Computed values

crystal  case  theory  remark  log10 θ_mol,eq (fractional, non-reactive) at 250 °C
TiN(111) with a complete layer of O on the next layer's N sites and H on every third O, carrying the product of O-H* + MoF₆ → O-MoF₅* + HF  H2 adsorbed, surface cell area 0.93 nm², p = 10 Pa  transition-state theory on r2SCAN+rVV10  not checked against measurements  -7.1
bare Cu(111)  isopropoxodimethylaluminium adsorbed on a full inhibitor layer of acetylacetone (enol) (bound by Hacac → C5H7O2* + ½ H2; 2.7 per nm²), 1.48 nm² cell, gas at 10 Pa  transition-state theory on r2SCAN+rVV10  not checked against measurements; the inhibitors move aside, over an unknown barrier; with estimated vibrations  -2.4
methylated amorphous SiO2 (a model of SiOCH), with 2.8 Si-CH3 and 1.4 OH per nm², carrying the product of O-H* + CoCp2 → O-Co(C5H5)* + CpH  H2 adsorbed, surface cell area 1.45 nm², p = 10 Pa  transition-state theory on optB88-vdW//r2SCAN+rVV10  not checked against measurements; one patch of a glass that a learned potential made; the precursor's own reaction is doubtful; the slab may have a lower form  -5.5
bare cubic TaN(100), distorted  pentakis(dimethylamido)tantalum adsorbed on a full inhibitor layer of bis(dimethylamino)dimethylsilane (bound by SiMe2(NMe2)2 → SiC4H12N* + C2H6N*; 1.3 per nm²), less one molecule per cell,, 1.54 nm² cell, gas at 10 Pa  transition-state theory on r2SCAN+rVV10  not checked against measurements; its electronic state is in doubt; the ideal slab's distortion is peculiar to this cell; with estimated vibrations  0.0
bare Ru(0001)  bis(1-dimethylamino-2-propoxo)nickel adsorbed, 1.57 nm² cell, gas at 10 Pa  transition-state theory on rev-vdW-DF2//r2SCAN+rVV10  this method missed its lab check on desorption; the adsorbed molecule has a nearly broken bond  0.0
non-crystalline HfO₂ with 6.7 surface OH groups per square nanometer  H2O adsorbed on a full inhibitor layer of butyl(dimethylamino)dimethylsilane (bound by SiMe2(nBu)(NMe2) + H* → SiC6H15* + C2H7N; 2.5 per nm²), surface cell area 1.19 nm², p = 10 Pa  transition-state theory on r2SCAN+rVV10  this method missed its lab check on layers' densities and losses; one patch of a glass that a learned potential made  -2.3
amorphous Al₂O₃ with 7.2 OH nm⁻² after the reaction O-H* + MoOF₄ → O-MoOF₃* + HF  H2 adsorbed, surface cell area 1.11 nm², p = 10 Pa  transition-state theory on ωB97M-V//r2SCAN+rVV10  not checked against measurements; one patch of a glass that a learned potential made; the slab has a lower form  -7.8
Si(110), with one H on each top Si atom  bis(cyclopentadienyl)ruthenium adsorbed, 1.25 nm² cell, gas at 10 Pa  transition-state theory on ωB97M-V//r2SCAN+rVV10  not checked against measurements  -8.0
bare tungsten(110)  triisobutylaluminium adsorbed on a full inhibitor layer of (dimethylamino)trimethylsilane (bound by SiMe3(NMe2) → SiC5H14N* + ½ H2; 2.0 per nm²), surface cell area 1.48 nm², p = 10 Pa  transition-state theory on rev-vdW-DF2//r2SCAN+rVV10  not checked against measurements; with estimated vibrations  -9.3
amorphous MoO3 with 4.1 OH per nm² (a model of molybdenum's native oxide), carrying the product of O-H* + Ru(EtCp)(dmpd) → O-Ru(EtCp)* + Hdmpd  H2 adsorbed, surface cell area 1.46 nm², p = 10 Pa  transition-state theory on rev-vdW-DF2//r2SCAN+rVV10  not checked against measurements; one patch of a glass that a learned potential made; the precursor's own reaction is doubtful  -7.2
amorphous Si₃N₄ with 4.3 NH₂ and 4.3 NH per 100 Å² of surface  HfCl4 adsorbed on a full inhibitor layer of octylphosphonic acid (bound by OctPO3H2 + NH2* → PC8H18O3* + NH3; 4.3 per nm²), surface cell area 1.16 nm², p = 10 Pa  transition-state theory on rev-vdW-DF2//r2SCAN+rVV10  not checked against measurements; one patch of a glass that a learned potential made; the slab has a lower form; with estimated vibrations  -10.4
amorphous Si₂N₂O with surface coverages of 1.7 nm⁻² for NH₂, 3.4 nm⁻² for OH and 3.4 nm⁻² for NH  (1-ethyl-1,4-cyclohexadiene)(ethylbenzene)ruthenium adsorbed, surface cell area 1.18 nm², p = 10 Pa  transition-state theory on optB88-vdW//r2SCAN+rVV10  not checked against measurements; one patch of a glass that a learned potential made; the slab has a lower form  -3.9